Calculated properties

r²SCAN gives BaCdOS (#63) a formation energy of -1.85 eV per atom.